DFT results

1. CoPt3 (No. 47): r2SCAN mean Bader charge (Co) 0.68 e, mean Bader charge (Pt) -0.23 e
2. In2Se3 (No. 167): r2SCAN+rVV10 states at the Fermi level 0.006 per eV per atom
3. Mg4MnSe5 (No. 8): r2SCAN+rVV10 volume 25.8 Å³/atom
4. Ag2Nb4O11 (No. 161): r2SCAN electron mass (in the ab plane) 2.8 m_e, electron mass (along c) 1.2 m_e